Calculated properties

compound & symmetry & case & method & remark & result \\
\hline
Cd1 Ga4 S7 & C2/c & - & r²SCAN & - & volume per atom 22.9 Å3/atom \\
Mn1 Mo1 P2 & P6$_{3}$/mmc & - & HSE & doubtful & volume per atom 14.2 Å3/atom \\
Cs3NbO8 & I-42m & - & HSE & doubtful: two programs disagree under PBEsol & hole effective mass m$_{h}$* harmonically averaged over directions 4.981 m_e \\
As1 F5 Fr2 O1 & I4mm & -2.4% uniaxial strain along [110] & HSE & doubtful & hole effective mass m$_{h}$* harmonically averaged over directions 2.742 m_e \\
Hg1 Pb2 S5 Sn2 & Cm & - & PET-OMat-S (machine-learned potential) & - & B$_{0}$ 33 GPa \\
Ca2 Cr1 O4 & I4/mmm & - & GGA-PBEsol & - & total magnetic moment per atom 0.26 μB per atom \\
C$_{2}$H$_{4}$N$_{4}$ & P2$_{1}$/c & at 0.5 GPa & rVV10 & without LO-TO splitting & highest Γ-point phonon frequency 3222 cm⁻¹ \\
Cd4 Cs1 O2 Rb3 S4 & P1 & - & HSE & - & calculated E$_{g}$^dir 2.773 eV \\
paramontroseite VO$_{2}$ & Pnma & -1% uniaxial strain along [001] & GGA-PBEsol & - & electronic DOS in a window of about ±0.4 eV centered on the Fermi energy 0.512 states/eV per atom; spin polarisation of the electronic states near the Fermi level 85.63 %; max. atomic spin moment m$_{s}$ 0.772 Bohr magnetons; E$_{strain}$ 0.296 meV/atom; uniaxial stress (+ tensile, − compressive) -0.646 GPa \\
Ba2 Fe1 Hf1 O6 & Fm$\bar{3}$m & - & CHGNet 0.3.0 (machine-learned potential) & - & B$_{0}$ 118 GPa \\
Al4 As8 Ga3 In1 & C2 & at 1.5 GPa & GGA-PBEsol & - & volume per atom 23.1 Å3/atom \\
Fe1 Li1 Lu2 O6 & R$\bar{3}$ & spins up-up-down & r²SCAN & - & max. atomic spin moment m$_{s}$ 2.375 Bohr magnetons; energy difference E − E(ferromagnetic start) -7.497 meV per Fe atom \\
Fe1 Na1 S2 & I$\bar{4}$2d & on the lattice of AgFeS2 & r²SCAN & - & max. atomic spin moment m$_{s}$ 3.362 Bohr magnetons \\
Ni2 Sc1 Zn1 & P4/mmm & - & r²SCAN+rVV10 & - & formation energy from the elements -0.37 eV per atom \\
Ga4 In1 P4 Sb1 & Imm2 & - & PET-MAD-S 1.6+D3(BJ) (machine-learned potential) & - & lowest zone-center optical phonon frequency (negative if imaginary) 48.80 cm⁻¹ \\
Ba1 Cl1 S1 & C2/m & - & DFT-LDA & - & volume per atom 26.8 Å3/atom \\
Ba2 Pb1 Ru1 S6 & P4/mmm & - & r²SCAN & - & volume per atom 25.3 Å3/atom \\
Cu1 Ge2 S1 Se2 & Imm2 & - & optB88-vdW & - & electronic DOS in a window of about ±0.2 eV centered on the Fermi energy 0.359 states/eV per atom \\
Hg1 Pb3 S3 Se1 & R3m & - & r²SCAN & - & formation energy from the elements -0.50 eV per atom \\
ordered Mg$_{0.5}$Zn$_{0.5}$Te & Pmn2$_{1}$ & +3% uniaxial strain along [100] & AM05 & - & calculated E$_{gap}$ 1.57 eV \\
Al2 Ti2 W1 & C2/m & -1.2% biaxial strain in the (001) plane & HSE & - & calculated E$_{gap}$ 0.00 eV \\
C1 Ge1 Si8 & R3m & -4.5% uniaxial strain along [11-20] & r²SCAN & - & electronic DOS in a window of about ±0.2 eV centered on the Fermi energy 0.074 states/eV per atom; E$_{strain}$ 19.30 meV/atom; uniaxial stress (+ tensile, − compressive) -7.543 GPa \\
B2 Fe1 Ir1 La1 & I$\bar{4}$m2 & - & MACE-MPA-0 (machine-learned potential) & - & B$_{0}$ 108 GPa \\
C4 Cr1 Mo1 Si2 & P3m1 & - & PET-OMat-S (machine-learned potential) & - & B$_{0}$ 187 GPa \\